First-principles data

MoSSe (#186), +0.75% isotropic strain within the (0001) plane by PBE+D3(BJ) → frequency of the lowest Γ-point optical mode (negative values denote imaginary frequencies) 32.34 cm⁻¹, relative permittivity εr (electronic contribution, averaged over directions) 13.81
SnO2 (P3221) by PBEsol → frequency of the lowest Γ-point optical mode (negative values denote imaginary frequencies) 95.62 cm⁻¹
ordered LiTa0.5Nb0.5O3 (#146), 2 GPa by PBEsol → frequency of the lowest Γ-point optical mode (negative values denote imaginary frequencies) 147.7 cm⁻¹, relative permittivity εr (electronic contribution, averaged over directions) 5.404, isotropically averaged refractive index n(λ → ∞) 2.325, birefringence n∥ − n⊥ relative to the optic axis 0.008
niobium(IV) sulfide, two-dimensional crystal by GFN1-xTB (tight binding) → frequency of the lowest Γ-point optical mode (negative values denote imaginary frequencies) 187.5 cm⁻¹
InLiO (P4/mmm), -0.8% biaxial strain in the (110) plane by LDA → frequency of the lowest Γ-point optical mode (negative values denote imaginary frequencies) 62.10 cm⁻¹
Sc5BN6 (#155) by MACE-MPA-0 (machine-learned potential) → frequency of the lowest Γ-point optical mode (negative values denote imaginary frequencies) 68.66 cm⁻¹
Si (Ia-3), at 1.5 GPa by PET-MAD-S 1.6 (machine-learned potential) → frequency of the lowest Γ-point optical mode (negative values denote imaginary frequencies) 171.2 cm⁻¹
GeSi3 (P2/m), +0.8% biaxial strain in the (001) plane by r²SCAN → frequency of the lowest Γ-point optical mode (negative values denote imaginary frequencies) 84.46 cm⁻¹
AgCu6In5 (#156) by MACE-MPA-0 (machine-learned potential) → frequency of the lowest Γ-point optical mode (negative values denote imaginary frequencies) 12.39 cm⁻¹
LiCuSi (#189) by PBEsol → frequency of the lowest Γ-point optical mode (negative values denote imaginary frequencies) 127.9 cm⁻¹
Na2NiO2 (#71), +3% uniaxial deformation along [100], cell otherwise fixed by PBEsol → frequency of the lowest Γ-point optical mode (negative values denote imaginary frequencies) 138.4 cm⁻¹
cubic K2SnCl6 (Fm-3m), +0.75% biaxial strain in the (001) plane by PBE → frequency of the lowest Γ-point optical mode (negative values denote imaginary frequencies) -42.02 cm⁻¹
InSe, sheet by PBE → frequency of the lowest Γ-point optical mode (negative values denote imaginary frequencies) 36.04 cm⁻¹
PbSi7C8 (P3m1), at 10 GPa by PBEsol → frequency of the lowest Γ-point optical mode (negative values denote imaginary frequencies) 56.39 cm⁻¹
1T-niobium(IV) telluride (#164) by PBE+D3(BJ) → frequency of the lowest Γ-point optical mode (negative values denote imaginary frequencies) 112.7 cm⁻¹
Ba3HfTi2O9 (#25) by SevenNet-0 (machine-learned potential) → frequency of the lowest Γ-point optical mode (negative values denote imaginary frequencies) -211.8 cm⁻¹
L12 TiPd3 by RPBE → frequency of the lowest Γ-point optical mode (negative values denote imaginary frequencies) 128.8 cm⁻¹
sodium tetrachloroindate (#166) by PET-MAD-S 1.6 (machine-learned potential) → frequency of the lowest Γ-point optical mode (negative values denote imaginary frequencies) -86.62 cm⁻¹
ordered NaTa0.5Nb0.5O3 (#146) by PBEsol → frequency of the lowest Γ-point optical mode (negative values denote imaginary frequencies) 66.43 cm⁻¹, relative permittivity εr (electronic contribution, averaged over directions) 5.411, isotropically averaged refractive index n(λ → ∞) 2.326, birefringence n∥ − n⊥ relative to the optic axis -0.020
calcium metavanadate (#12), 3 GPa by PBE → frequency of the lowest Γ-point optical mode (negative values denote imaginary frequencies) 96.40 cm⁻¹, relative permittivity εr (electronic contribution, averaged over directions) 4.315, isotropically averaged refractive index n(λ → ∞) 2.077
SnVGe2 (Pmm2) by MACE-MPA-0 (machine-learned potential) → frequency of the lowest Γ-point optical mode (negative values denote imaginary frequencies) -102.3 cm⁻¹
GeY2O4 (I4/mmm) by MACE-MPA-0 (machine-learned potential) → frequency of the lowest Γ-point optical mode (negative values denote imaginary frequencies) -151.3 cm⁻¹
ordered Cd0.5Zn0.5S (#156), -4.5% isotropic strain within the (0001) plane by r²SCAN → frequency of the lowest Γ-point optical mode (negative values denote imaginary frequencies) 25.32 cm⁻¹, relative permittivity εr (electronic contribution, averaged over directions) 5.641, isotropically averaged refractive index n(λ → ∞) 2.375
ordered AlSe0.5S0.5, two-dimensional crystal by PET-OMat-S (machine-learned potential) → frequency of the lowest Γ-point optical mode (negative values denote imaginary frequencies) 52.52 cm⁻¹